| Formula | Space group | System | Method | Remark | Result |
|---|---|---|---|---|---|
| CuO | P4₂/mmc, tetragonal | temperature: 300, mass of: O, mass: 63.5 | Boltzmann equation in r²SCAN+U, with O's mass set to 63.5 | - | mean fractional linewidth ⟨Γ/ω⟩ at T = 300 K from the phonon BTE (r2SCAN+U, one element assigned a different mass) 0.78 %; fraction of κ_L due to wave-like tunneling at 300 K from the r2SCAN+U Boltzmann transport equation with one element's atomic mass altered 0.79 %; relative contribution of four-phonon processes to the scattering of heat-carrying modes at 300 K, from the r²SCAN+U Boltzmann transport equation with the atomic mass of one element modified 9.0 %; phonon mean free path at 50% cumulative lattice thermal conductivity at 300 K (BTE, r2SCAN+U, one element's mass changed) 58.5 nm |
| TaWN₂ | P6̄m2, hexagonal | - | DFT (PBEsol) | - | E_f -0.8 eV/atom |
| SrMo₂O₇ | C2/c, monoclinic | - | DFT (r2SCAN) | - | D_calc 2.27 g cm⁻³; decomposition energy ΔE_d (compound minus competing phases) 90 meV atom⁻¹; cohesive energy (E_coh) 5.70 eV/atom |
| Li₃SnTe | P4/nmm, tetragonal | wavelength: 555, thickness: 200 | DFT (PBEsol) | - | minimum plasma frequency over polarization directions 0.60 eV; second-highest principal plasma energy divided by the highest 1; reflectance at 555 nm 36 %; quasi-static Q_LSPR (−ε_1/ε_2) at 555 nm 0.00; CIELAB lightness 68; redness (a*) 15 |
| Gd2Mn2O7 | Fd-3m | (111) surface | DFT (r2SCAN) | may be polar | specific surface energy 1.3 J m-2 |
| Zn10PbSn | I41/amd | (110) surface | DFT (r2SCAN) | - | specific surface energy 0.4 J m-2 |
| Na3La(BO3)2 | P21/c | - | hybrid DFT (HSE06) | - | E_f -2.5 eV/atom |
| Li₂CuAs | P6₃/mmc, hexagonal | - | DFT (r2SCAN) | - | E_f -0.6 eV/atom |